DFT results

Q: What does r²SCAN give for the (001) Y6Rh5Ga surface (space group No. 71) (thickness t = 7.2 Å)?
A: The mean distance to the closest neighbouring atom is 2.887 angstrom, the separation of the film's two opposite outermost atomic planes is 5.057 angstrom and the shortest interatomic distance d_min is 2.793 angstrom.

Q: What does r²SCAN give for the (100) Ba2In surface (space group No. 62) (thickness t = 11.7 Å)?
A: The mean distance to the closest neighbouring atom is 3.490 angstrom, the separation of the film's two opposite outermost atomic planes is 10.59 angstrom and the shortest interatomic distance d_min is 3.129 angstrom.

Q: What does r²SCAN give for the (0001) RhPt3Pd3 surface (space group No. 148) (thickness t = 9.0 Å)?
A: The mean distance to the closest neighbouring atom is 2.724 angstrom, the separation of the film's two opposite outermost atomic planes is 6.851 angstrom and the shortest interatomic distance d_min is 2.715 angstrom.

Q: What does r²SCAN give for the (001) Ag3In surface (space group No. 59) (thickness t = 10.2 Å)?
A: The mean distance to the closest neighbouring atom is 2.894 angstrom, the separation of the film's two opposite outermost atomic planes is 8.427 angstrom and the shortest interatomic distance d_min is 2.880 angstrom.

Q: What does HSE give for the (100) KBiO2 surface (space group No. 15) (thickness t = 9.6 Å)?
A: The mean distance to the closest neighbouring atom is 2.205 angstrom, the separation of the film's two opposite outermost atomic planes is 8.587 angstrom and the shortest interatomic distance d_min is 2.048 angstrom.

Q: What does GGA-PBEsol give for the (001) Cu4MnTe4 surface (space group No. 121) (thickness t = 17.7 Å)?
A: The mean distance to the closest neighbouring atom is 2.509 angstrom, the separation of the film's two opposite outermost atomic planes is 16.82 angstrom and the shortest interatomic distance d_min is 2.433 angstrom.

Q: What does HSE give for the (010) LaCuO3 surface (space group No. 57) (thickness t = 12.6 Å)?
A: The mean distance to the closest neighbouring atom is 1.936 angstrom, the separation of the film's two opposite outermost atomic planes is 10.53 angstrom and the shortest interatomic distance d_min is 1.790 angstrom.

Q: What does r²SCAN give for the (10-10) HfNiGe surface (space group No. 186) (thickness t = 10.6 Å)?
A: The mean distance to the closest neighbouring atom is 2.475 angstrom, the separation of the film's two opposite outermost atomic planes is 9.411 angstrom and the shortest interatomic distance d_min is 2.376 angstrom.

Task: estimate the r²SCAN result for the (11-20) In5N3P2 surface (space group No. 160) (thickness t = 5.6 Å).
Answer: mean distance to the closest neighbouring atom 2.229 angstrom, separation of the film's two opposite outermost atomic planes 4.817 angstrom and shortest interatomic distance d_min 2.068 angstrom

Q: What does r²SCAN give for the (100) surface of Y3Ni2Si2 (space group Immm) (8.0 Å film)?
A: The mean distance to the closest neighbouring atom is 2.527 angstrom, the separation of the film's two opposite outermost atomic planes is 6.108 angstrom and the shortest interatomic distance d_min is 2.235 angstrom.

Task: estimate the r²SCAN result for the (010) HfPtSi2 surface (space group No. 31) (thickness t = 17.1 Å).
Answer: mean distance to the closest neighbouring atom 2.525 angstrom, separation of the film's two opposite outermost atomic planes 16.15 angstrom and shortest interatomic distance d_min 2.350 angstrom

Q: What does GGA-PBEsol give for the (100) Ni2AuCu surface (space group No. 119) (thickness t = 7.3 Å)?
A: The mean distance to the closest neighbouring atom is 2.500 angstrom, the separation of the film's two opposite outermost atomic planes is 5.717 angstrom and the shortest interatomic distance d_min is 2.457 angstrom.

Task: estimate the r²SCAN result for the (100) HfNbAg surface (space group No. 129) (thickness t = 8.5 Å).
Answer: mean distance to the closest neighbouring atom 2.807 angstrom, separation of the film's two opposite outermost atomic planes 6.970 angstrom and shortest interatomic distance d_min 2.693 angstrom

Task: estimate the HSE result for the (100) surface of CaSnO3 (space group Pnma) (5.7 Å film).
Answer: mean distance to the closest neighbouring atom 2.047 angstrom, separation of the film's two opposite outermost atomic planes 4.801 angstrom and shortest interatomic distance d_min 1.940 angstrom

Q: What does r²SCAN give for the (11-20) InBi surface (space group No. 186) (thickness t = 4.7 Å)?
A: The mean distance to the closest neighbouring atom is 2.881 angstrom, the separation of the film's two opposite outermost atomic planes is 3.041 angstrom and the shortest interatomic distance d_min is 2.881 angstrom.

Q: What does r²SCAN give for the (110) WAu surface (space group No. 221) (thickness t = 4.5 Å)?
A: The mean distance to the closest neighbouring atom is 2.699 angstrom, the separation of the film's two opposite outermost atomic planes is 3.016 angstrom and the shortest interatomic distance d_min is 2.668 angstrom.

Task: estimate the HSE result for the (110) RbCl2F surface (space group No. 123) (thickness t = 16.8 Å).
Answer: mean distance to the closest neighbouring atom 2.332 angstrom, separation of the film's two opposite outermost atomic planes 14.36 angstrom and shortest interatomic distance d_min 2.028 angstrom

Q: What does r²SCAN give for the (001) CaNi4Si2 surface (space group No. 136) (thickness t = 9.0 Å)?
A: The mean distance to the closest neighbouring atom is 2.357 angstrom, the separation of the film's two opposite outermost atomic planes is 7.891 angstrom and the shortest interatomic distance d_min is 2.232 angstrom.

Task: estimate the HSE result for the (010) surface of HgZn4S2Te3 (space group Cm) (8.3 Å film).
Answer: mean distance to the closest neighbouring atom 2.427 angstrom, separation of the film's two opposite outermost atomic planes 7.274 angstrom and shortest interatomic distance d_min 2.281 angstrom

Task: estimate the r²SCAN result for the (110) Nb2Ru3In surface (space group No. 123) (thickness t = 9.0 Å).
Answer: mean distance to the closest neighbouring atom 2.617 angstrom, separation of the film's two opposite outermost atomic planes 7.566 angstrom and shortest interatomic distance d_min 2.505 angstrom

Task: estimate the r²SCAN result for the (110) Ni5CuAl4 surface (space group No. 123) (thickness t = 8.1 Å).
Answer: mean distance to the closest neighbouring atom 2.407 angstrom, separation of the film's two opposite outermost atomic planes 6.323 angstrom and shortest interatomic distance d_min 2.328 angstrom

Task: estimate the GGA-PBEsol result for a (010) film of Zr2O (about 8 Å thick, with Hf for the outermost Zr).
Answer: mean distance to the closest neighbouring atom 2.213 angstrom, height difference Δz between the highest and lowest atoms 7.082 angstrom and separation between a replacement atom and the closest atom in the rest of the thin film 2.148 angstrom

Q: What does GGA-PBEsol give for the (110) TaFe surface (space group No. 221) (thickness t = 6.4 Å)?
A: The mean distance to the closest neighbouring atom is 2.544 angstrom, the separation of the film's two opposite outermost atomic planes is 4.319 angstrom and the shortest interatomic distance d_min is 2.460 angstrom.

Task: estimate the GGA-PBEsol result for a (110)-oriented film of TiNb (thickness ≈ 14 Å, Fe substituted for the outermost Nb).
Answer: mean distance to the closest neighbouring atom 2.583 angstrom, height difference Δz between the highest and lowest atoms 10.96 angstrom and separation between a replacement atom and the closest atom in the rest of the thin film 2.353 angstrom

Q: What does r²SCAN give for the (010) Pt5Al surface (space group No. 65) (thickness t = 11.7 Å)?
A: The mean distance to the closest neighbouring atom is 2.671 angstrom, the separation of the film's two opposite outermost atomic planes is 9.556 angstrom and the shortest interatomic distance d_min is 2.625 angstrom.

Q: What does r²SCAN give for the (110) surface of Sc5In4Ga (space group P4/mmm) (9.0 Å film)?
A: The mean distance to the closest neighbouring atom is 3.046 angstrom, the separation of the film's two opposite outermost atomic planes is 6.877 angstrom and the shortest interatomic distance d_min is 2.908 angstrom.

Q: What does r²SCAN give for the (001) Mg2Sc2Zr surface (space group No. 139) (thickness t = 11.0 Å)?
A: The mean distance to the closest neighbouring atom is 3.186 angstrom, the separation of the film's two opposite outermost atomic planes is 8.792 angstrom and the shortest interatomic distance d_min is 3.184 angstrom.

Q: What does HSE06+D3 give for a freestanding sheet of PdP2S6 (space group No. 5) (2 ML)?
A: The mean distance to the closest neighbouring atom is 2.060 angstrom, the height difference Δz between the highest and lowest atoms is 9.803 angstrom and the average layer-to-layer distance is 6.646 angstrom.

Q: What does GGA-PBEsol give for the (100) CaAuBi2 surface (space group No. 139) (thickness t = 9.4 Å)?
A: The mean distance to the closest neighbouring atom is 2.982 angstrom, the separation of the film's two opposite outermost atomic planes is 7.529 angstrom and the shortest interatomic distance d_min is 2.820 angstrom.

Q: What does r²SCAN give for the (0001) surface of TaSn2 (space group P6422) (12.3 Å film)?
A: The mean distance to the closest neighbouring atom is 2.826 angstrom, the separation of the film's two opposite outermost atomic planes is 10.33 angstrom and the shortest interatomic distance d_min is 2.739 angstrom.

Q: What does r²SCAN give for the (11-20) BaNiCu2 surface (space group No. 166) (thickness t = 8.3 Å)?
A: The mean distance to the closest neighbouring atom is 2.528 angstrom, the separation of the film's two opposite outermost atomic planes is 7.088 angstrom and the shortest interatomic distance d_min is 2.347 angstrom.

Task: estimate the r²SCAN result for the (100) BaGa3Al surface (space group No. 107) (thickness t = 6.8 Å).
Answer: mean distance to the closest neighbouring atom 2.825 angstrom, separation of the film's two opposite outermost atomic planes 4.913 angstrom and shortest interatomic distance d_min 2.633 angstrom